Calculated properties

rhombohedral CsRbBi (R3m, no. 160) by DFT-r2SCAN => r2SCAN Eg w/o SOC 0.24 eV
hexagonal EuAgBi (P63/mmc, no. 194) by r2SCAN+rVV10 => m(Eu) 6.92 μB, m(Bi) -0.05 μB
tetragonal LaNi2Zn2 (I4/mmm, no. 139) by DFT-r2SCAN => ⟨V_Bader⟩(La) 21.1 Å^3, ⟨V_Bader⟩(Ni) 16.5 Å^3, ⟨V_Bader⟩(Zn) 15.3 Å^3
SrPd2Sb2 (P4/nmm) by DFT-r2SCAN => imaginary part of the interband dielectric function at 3 eV 6.9, imaginary part of the interband dielectric function at 5 eV 7.2
monoclinic SFMO (P21/c, no. 14) by r2SCAN+U => ΔEf -2.6 eV/atom
Zr2Co3Cu4 (Fmmm) by DFT-r2SCAN => ⟨V_Bader⟩(Zr) 13.4 Å^3, ⟨V_Bader⟩(Co) 12.7 Å^3, ⟨V_Bader⟩(Cu) 14.0 Å^3
orthorhombic Gd2YMg3Rh2Pd (Amm2, no. 38), 155Gd Mössbauer spectroscopy by DFT-r2SCAN => δ(Gd) relative to the SmPd3 source 0.16 mm/s, Gd quadrupole interaction eQV_zz 2.00 mm/s, electric field gradient (EFG) Vzz at gadolinium nuclei 4.55 ×10²¹ V/m², electric field gradient asymmetry η at the gadolinium nucleus 0.63
tetragonal TaNbCrRu (P4mm, no. 99) by DFT-r2SCAN => ΔEf -0.2 eV/atom